| crystal | symmetry | theory | electronic density of states at the Fermi level N(E_F) [per eV per atom] |
|---|---|---|---|
| TiPd6Pt | P4/mmm | r²SCAN | 0.95 |